Calculated properties

Formula & Case & Functional & Remark & Reactive adsorption energy from the gas (negative if exothermic) [eV] \\
\hline
adsorbed CH$_2$ on alpha-quartz SiO$_2$(0001), 9.7 geminal SiOH/nm² & coverage 0.70 per nm², reacted: CH3O (with OH from the surface, on Si) & ωB97M-V//r2SCAN+rVV10 & the same calculation in r2SCAN+rVV10 missed its lab check; other products may be lower & -2.76 \\
acetic acid adsorbed on Si(110), with one H on each top Si atom & coverage 0.80 per nm², reacted: C2H5O2 (with H from the surface, on Si) & rev-vdW-DF2//r2SCAN+rVV10 & not checked against measurements; other products may be lower & -0.94 \\